DFT results

At the the RPA on formation and cohesion (on PBEsol's orbitals) level, Ni2P [P-62m] shows a formation energy in the random phase approximation of -0.42 eV/atom. In the lab, it shows a formation enthalpy of -44 kcal/mol (298 K).

According to the RPA on formation and cohesion (on PBEsol's orbitals), LiRh2Bi [Fm-3m] has a formation energy in the random phase approximation of -0.31 eV/atom and a RPA cohesive energy of 4.01 eV/atom.

According to the RPA on formation and cohesion (on PBEsol's orbitals), CsCl-type RhIn [Pm-3m] (remark: from fcc In) has a formation energy in the random phase approximation of -0.50 eV/atom.

According to the RPA on formation and cohesion (on PBEsol's orbitals), LaPd2Ge2 [I4/mmm] has a formation energy in the random phase approximation of -0.88 eV/atom.

At the the RPA on formation and cohesion (on PBEsol's orbitals) level, half-Heusler ScPtSb shows a formation energy in the random phase approximation of -1.24 eV/atom.

According to the RPA on formation and cohesion (on PBEsol's orbitals), YPtCd2 [Cmcm] has a formation energy in the random phase approximation of -0.68 eV/atom.

According to the RPA on formation and cohesion (on PBEsol's orbitals), LiNi2Sn [Fm-3m] (remark: from white Sn) has a formation energy in the random phase approximation of -0.30 eV/atom.

According to the RPA on formation and cohesion (on PBEsol's orbitals), Sr2AlNbO6 [Fm-3m] has a formation energy in the random phase approximation of -3.24 eV/atom.